Relaxed structures from a DFT study of the gas-phase oxidative addition NiCl2 + H2S → NiH(SH)Cl2

They can include metastable forms and fragments. Learned potentials proposed many of the starting structures.

A free molecule (2 Cl, 2 H, 1 Ni and 1 S atoms, singlet), relaxed in ωB97X-D3(BJ):
6
pbc="F F F"
Ni -0.135 0.143 0.543
Cl 1.348 1.434 -0.265
Cl -1.699 -0.858 1.495
H -0.533 1.136 1.483
S 0.841 -1.222 -1.122
H 0.18 -0.632 -2.134

A free molecule (2 Cl, 2 H, 1 Ni and 1 S atoms, triplet), relaxed in ωB97X-D3(BJ):
6
pbc="F F F"
Ni -0.549 0.153 0.057
Cl 0.757 1.815 0.294
Cl -2.059 -1.243 -0.298
H -1.613 1.028 -0.285
S 1.443 -0.929 0.721
H 2.02 -0.824 -0.489

The reactants' complex (2 Cl, 2 H, 1 Ni and 1 S atoms, triplet), relaxed in ωB97X-D3(BJ):
6
pbc="F F F"
Ni 0.836 0.247 -0.784
Cl 1.628 1.994 0.133
Cl 0.25 -1.123 -2.299
S -0.366 -0.643 1.045
H -0.864 0.511 1.519
H -1.485 -0.987 0.386
